First-principles data

With DFT (r2SCAN), we obtain for Sc<sub>3</sub>AlB<sub>4</sub> (Pmmm, orthorhombic) a bulk modulus B<sub>0</sub> of 146 GPa.

With r2SCAN+rVV10, we obtain for Ag2HgSiS4 (I-42m) a bulk modulus B<sub>0</sub> of 67 GPa.

Calculations on Th<sub>3</sub>Ge<sub>2</sub> (P4/mbm, tetragonal) with r2SCAN+rVV10 yield a bulk modulus B<sub>0</sub> of 90 GPa.

With DFT (r2SCAN), we obtain for LuMn6Ge6 (P6/mmm) a bulk modulus B<sub>0</sub> of 137 GPa.

With DFT (r2SCAN), we obtain for Ga<sub>6</sub>As (R-3m, rhombohedral) a bulk modulus B<sub>0</sub> of 54 GPa.

With r2SCAN+U, we obtain for Mg8Mn3O11 (R-3m) a bulk modulus B<sub>0</sub> of 164 GPa.

With r2SCAN+rVV10, we obtain for RhPd3Sb8 (P2/m) a bulk modulus B<sub>0</sub> of 103 GPa.

Calculations on CaAg<sub>6</sub>Ge<sub>2</sub> (P-3m1, trigonal) with r2SCAN+rVV10 yield a bulk modulus B<sub>0</sub> of 76 GPa.